Simulation summary

1. monoclinic MoNbZr6C8 (C2/m, #12), neutral Nb antisite on the Zr site (Nb_Zr) (site 3 of 3), 48-atom supercell, referenced to the pure elements: r2SCAN defect formation energy 0.72 eV
2. Ca2PtPd3Al4 (P-4m2), neutral C interstitial, 30-atom cell, from the pure elements: r2SCAN defect formation energy 2.18 eV